First-principles data

* SnGeSi in C2/m: PW91 (remark: doubtful: it includes the strain energy of another functional's geometry) formation energy 0.08 eV/atom
* PbGeSe2 in Pmn21: r2SCAN+rVV10 formation energy -0.40 eV/atom
* CdNiS2 in P3m1, Ga substituting for Cd, 25% Ga: DFT-LDA net spin moment of the cell 3.015 μB, largest spin moment on one atom 0.594 μB
* CdHgZn3S5 in R3m, (11-20) slab, slab thickness = 5.9 Å: DFT (PBEsol) mean distance to the nearest neighbour 2.313 Å, distance between the film's outermost nuclei 4.533 Å, shortest distance between two atoms 2.244 Å
* RuIrSi2 in P4/mmm, (110) slab, slab thickness = 14.8 Å: r2SCAN meta-GGA mean distance to the nearest neighbour 2.463 Å, distance between the film's outermost nuclei 12.83 Å, shortest distance between two atoms 2.354 Å
* IrCuAl2 in P63mc, Co on the Ir site, 1 out of 8: DFT (PBEsol) substitution energy 0.87 eV
* Sn2AsPCl2 in Pm, 2D sheet, layer count 2: r2SCAN+D3(BJ) (remark: doubtful) ionization energy 4.75 eV
* Na2O in Fm-3m, neutral missing O atom, cell size N_atoms = 48: r2SCAN meta-GGA mean outward shift of the defect site's first shell of neighbours 0.133 Å, largest shift of a host atom 0.133 Å
* Ta2WMo2 in Fmmm, (010) slab, slab thickness = 4.6 Å: EAM (force field) surface energy 2.17 J/m2
* FeCo2B in Pnma, Mn on the Fe site, x_Mn = 12.5%: DFT-LDA density of states within about 0.4 eV of the Fermi level 1.025 states/eV per atom, spin polarisation near the Fermi level -38.68 %, net spin moment of the cell 34.09 μB, largest spin moment on one atom 2.475 μB
* In2GaAl3P3As3 in Cm, (010) surface, 6.1 Å film: r2SCAN meta-GGA ionization energy 5.48 eV
* HfTiO4 in P21212, (010) slab, slab thickness = 5.1 Å: rSCAN electron affinity 3.78 eV